thermal ALD of Cu on Cu(111) using Cu(hfac)(cod) followed by Al(CH3)3, doses: 10 Pa for 2 s then 100 Pa for 10 s, with 5 s purges, cod: 1,5-cyclooctadiene, hfac: hexafluoroacetylacetonate by a mean-field microkinetic model on RPBE//rev-vdW-DF2 (worse than guessing on published processes) (remark: this model missed its lab check; the precursor already loosens a ligand as it lands; the model has no sink for the precursor's carbon, so any that stays limits growth; no growth of Cu, with solid C favoured; that may be false, as this functional puts deposition too far uphill) → net Cu atom uptake per ALD cycle at 300 °C 0.00 atoms/nm²